* (0001)-oriented MoRu3 surface in P-6m2: r2SCAN meta-GGA (remark: on the second side of (0001), next to Ru) barrier to splitting adsorbed H2O in r2SCAN 0.79 eV, barrier to splitting gaseous H2O in r2SCAN 0.28 eV, energy of H2O's fragments side by side in r2SCAN -0.97 eV, transition-state energy for splitting H2O in r2SCAN 0.277 eV
* V5Se2 in I4/mmm: r²SCAN+rVV10 net moment 0.03 μB per atom
* B16PoSe15 in Cm: r²SCAN+D4 bulk modulus 47 GPa
* (010)-oriented Ag2HgSiSe3S surface in P1: r2SCAN meta-GGA surface energy 0.24 J/m²
* (210)-oriented FeB-type YCu surface: r2SCAN meta-GGA surface energy 1.19 J/m²
* Y7TaSi8O28 in P1: r2SCAN meta-GGA (remark: the magnetic order is undecided) largest atomic moment 0.86 μB, magnetisation 0.04 T, lead of parallel spins over the best other order 0.0 meV per magnetic atom
* famatinite (Cu3SbS4): r²SCAN+rVV10 energy of formation -0.32 eV per atom [expt.: formation enthalpy -200 kJ/mol (298 K, EMF)]
* CeCoAl4 in Pmma: r2SCAN meta-GGA root-mean-square Fermi velocity 2.44 10⁵ m/s, plasma frequency along a 1.74 eV, plasma frequency along b 1.71 eV, plasma frequency along c 1.69 eV
* Hf12TiN7 in R-3, interstitial C: r2SCAN meta-GGA binding energy of one added C atom 2.60 eV, volume that one added C atom takes up 2.7 Å³, change of the cell's net moment with one C atom added 0.00 μB
* CaPd3Bi2 in C2/m, (201) surface: the study of adsorption in HSE06+D4 (starting from r²SCAN's structures) adsorption energy of S by HSE06+D4 -1.39 eV
* V4Ga2N in I41/amd: r2SCAN meta-GGA shear modulus 90 GPa, Young's modulus 227 GPa
* Ca2PtRhO6 in C2/m: r2SCAN meta-GGA bulk modulus 173 GPa
* (120)-oriented γ-Li3PS4 surface: r2SCAN meta-GGA surface energy 0.27 J/m²
* Hf15ReO32 in P1: r2SCAN meta-GGA density 10.18 g/cm³, energy above competing phases 42 meV/atom, cohesive energy 7.66 eV/atom
* Sc2Te in Pnma: r2SCAN meta-GGA net moment 0.00 μB per atom
* TiNiIr in P63/mmc: r2SCAN meta-GGA shear modulus 109 GPa, Young's modulus 285 GPa
* Hg2SiO4 in Fddd, scheme: MBD-FI, parts: layers: HSE06 without dispersion (on r²SCAN+D4's structures) exfoliation energy in HSE06 without a dispersion term 21.3 meV/Å²
* Mg2GeSiN4 in Pmn21: HSE06 hybrid DFT calculated least direct gap 4.00 eV, calculated band gap with spin-orbit coupling 4.00 eV, density 3.85 g/cm³, energy above competing phases 54 meV/atom
* Th2Zn17-type Y2Co17: r2SCAN meta-GGA volume 12.6 Å³ per atom
* Mn2CoB2 in P4/mbm: r²SCAN+rVV10 net moment 1.38 μB per atom
* Mg3CoV16O36 in I4: r²SCAN+U volume 11.5 Å³ per atom
* CuVO(SeO3)2 in P21/c: r²SCAN+U+rVV10 exfoliation energy 22.8 meV/Å²
* ordered Sc0.5In0.5N in Pna21: HSE06 hybrid DFT calculated least direct gap 3.38 eV, calculated band gap with spin-orbit coupling 3.09 eV, density 5.25 g/cm³, energy above competing phases 183 meV/atom
* orthorhombic La2TiO5: r2SCAN meta-GGA static permittivity 34.3
* Y2RhGa in Fm-3m: r²SCAN+rVV10 bulk modulus 95 GPa
* (110)-oriented Ga2GeSe surface in I-42d: r2SCAN meta-GGA (remark: on (110), next to Ga and Ge) energy of H2's fragments side by side in r2SCAN -0.71 eV
* NaInSe2 in R-3m, (10-14) surface: r2SCAN meta-GGA ionization potential 5.42 eV
* Y2MoO6 in C2/c, copper interstitial (Cu_i): r²SCAN, against HSE06's band edges defect's donor level, below the conduction-band bottom 0.74 eV, defect's acceptor level, above the valence-band top 3.22 eV, defect's deepest level, from the nearer band edge 1.65 eV
* pyrophanite (MnTiO3): r²SCANh net moment 0.00 μB per atom
* TiNi2Cu in Pmmn: r2SCAN meta-GGA energy of formation -0.33 eV per atom
* YZnSn in P63/mmc, (10-14) surface: r2SCAN meta-GGA (remark: on (10−14), next to Y and Zn) energy of CH4's fragments side by side in r2SCAN -0.73 eV
* (112)-oriented CaAg6Ga2 surface in P4/mmm: r2SCAN meta-GGA (remark: on (112), next to Ca and Ga) energy of NH3's fragments side by side in r2SCAN -0.92 eV